{"compound": "H2O2-mediated scission of Ge-O in Ge(OH)3-OH, in water, with H2O2 keeping its O-O bond", "system": "3 further explicit waters, etchant at 1 mol/L, associative path", "method": "ωB97M-V/C-PCM//B3LYP-D4", "remark": "this method missed its lab check", "Gibbs energy barrier at 25 °C (largest rise from the reactants or any minimum reached first) [kJ/mol]": 51.8, "log10 of the Eyring rate per bond in s⁻¹ (25 °C, 1 mol/L of etchant)": 3.7}
{"compound": "aqueous Ge-Si scission with OH⁻ as the etching species (GeH2(SiH3)-SiH3 cluster for SiGe)", "system": "4 further explicit waters, etchant at 1 mol/L, an alternative to the lowest path found, associative path", "method": "ωB97M-V/C-PCM//B3LYP-D4", "remark": "this method missed its lab check; ωB97M-V's barriers for Ge and SiGe are far above those from measured etch rates", "Gibbs energy barrier at 25 °C (largest rise from the reactants or any minimum reached first) [kJ/mol]": 136.9}
{"compound": "Si-Si bond oxidation by H2O2 in water (silicon cluster model SiH(SiH3)2-SiH3)", "system": "2 further explicit waters, etchant at 1 mol/L, multistep oxidation", "method": "ωB97M-V/C-PCM//B3LYP-D4", "remark": "this method missed its lab check", "Gibbs energy barrier at 25 °C (largest rise from the reactants or any minimum reached first) [kJ/mol]": 139.6, "log10 of the Eyring rate per bond in s⁻¹ (25 °C, 1 mol/L of etchant)": -11.7}
{"compound": "breaking of the Si–N bond by two molecules of aqueous HF in a SiH(OH)2-NHSiH3 cluster representing silicon nitride", "system": "3 further explicit waters, etchant at 1 mol/L, its parts already together, associative path", "method": "ωB97M-V/SMD//B3LYP-D4", "remark": "this method missed its lab check; ωB97M-V's Si-N barriers are far below those from measured etch rates", "Gibbs energy barrier at 25 °C (largest rise from the reactants or any minimum reached first) [kJ/mol]": 46.0, "log10 of the Eyring rate per bond in s⁻¹ (25 °C, 1 mol/L of preassociated etchant)": 4.7}